First-principles data

single W adatom on Ru(0001) with Cr in a quarter of its top layer | transition-state theory on RPBE with PBEsol's prefactor (remark: not checked against measurements; the added element's arrangement is assumed) | rate per path of hopping in the easiest direction (25 °C): 0.0043 s⁻¹ | rate per path of hopping in the easiest direction (100 °C): 4.0 s⁻¹ | rate per path of hopping in the easiest direction (250 °C): 9700 s⁻¹ | rate per path of hopping in the easiest direction (400 °C): 730000 s⁻¹